| Crystal | Symmetry | System | Theory | Volume [Å³/atom] |
|---|---|---|---|---|
| Ta5W4Mo | P4/mmm | - | r2SCAN+rVV10 | 16.6 |
| Hf3Zr2VN6 | P3m1 | - | PET-OMAD-S (machine-learned potential) | 11.0 |
| YFeB | P4/nmm | (001) biaxial strain, ε = +3% | MACE-MPA-0 (machine-learned potential) | 16.8 |
| MnInAl2 | I4/mmm | - | MACE-MPA-0 (machine-learned potential) | 16.8 |